DFT results

- cubic VCo in Pm-3m: MEAM (force field) atomic volume 11.3 Å3/atom